Within r2SCAN, P at the (11-22)[1-100] symmetric tilt grain boundary in hcp Ru (most stable interstitial site, one solute atom per 0.95 nm²) (remark: this method missed its lab check) is found to have a segregation energy from a substitutional site in bulk Ru (negative if bound) of -0.20 eV.